Calculated properties

optB88-vdW//r2SCAN+rVV10 predicts that the reaction O-[C3H9Si]* + ZrCl4 → O-ZrCl3* + [C3H9Si]Cl at a full inhibitor layer of (dimethylamino)trimethylsilane (bound by SiMe3(NMe2) + H* → SiC3H9* + C2H7N; 2.5 per nm²), less one molecule per cell, on amorphous HfO2 with 6.7 OH per nm² (1.19 nm² cell) (remark: not checked against measurements; one patch of a glass that a learned potential made) has a transition-state energy (relative to the separated reactants) of 0.02 eV, an activation barrier (from the adsorbed state) of 2.13 eV, a reaction energy (from the separated reactants to the adsorbed products) of -1.05 eV and a reaction energy (from the separated reactants to the separated products) of -0.43 eV.
HSE06-D3(BJ)//r2SCAN+rVV10 predicts that the reaction O-H* + Hf(OiPr)4 → O-Hf(OiPr)3* + iPrOH (Hf(OiPr)4 = tetraisopropoxohafnium) on amorphous Al2O3 with 7.2 OH per nm² (2.22 nm² cell) (remark: r2SCAN+rVV10 missed its lab check on barriers; a lower path may exist; includes a surface proton's move; one patch of a glass that a learned potential made; the slab has a lower form) has an activation barrier (from the adsorbed state) of 0.45 eV.
optB88-vdW//r2SCAN+rVV10 predicts that H2 adsorbed on TiN(111), with a full layer of O in the places of the next N, and H on one O in three, carrying the product of O-H* + Mo(MeCp)(CO)2(NO) → O-Mo(CO)2(NO)* + MeCpH (0.93 nm² cell) (remark: not checked against measurements) has a molecular adsorption energy (negative if bound) of -0.13 eV.
transition-state theory on r2SCAN+rVV10 gives the reaction SiH3(NiPr2) → SiH3* + NiPr2* (SiH3(NiPr2) = (diisopropylamino)silane) at a full inhibitor layer of butanethiol (bound by BuSH → C4H9S* + ½ H2; 6.1 per nm²) on bare tungsten(110) (1.48 nm² cell, gas at 10 Pa) (remark: not checked against measurements; from a constrained structure, not a true saddle; the inhibitors move aside, over an unknown barrier; with estimated vibrations) a log10 of the prefactor of the reaction from the adsorbed state in s⁻¹ (250 °C) of 12.0 and a log10 of the rate constant of the reaction from the adsorbed state in s⁻¹ (250 °C) of -53.2.